Formula	Space group	Theory	cv at 298 K [kJ/(kg K)]
Li3GaSiO5	Pna21	r²SCAN	0.849